First-principles data

Formula & Case & Theory & Remark & Stacking energy relative to AbA BcB [meV per unit cell] & Interlayer distance between facing atomic planes [Å] \\
\hline
a bilayer of MoSSe (S-Mo-Se from the bottom) on MoSSe (Se-Mo-S from the bottom) midway between AbA BcB and AbA CaC stacking & at -4% biaxial strain, sites lettered from the bottom, anions in capitals & r²SCAN+rVV10 & not checked against measurements & 13.54 & 3.234 \\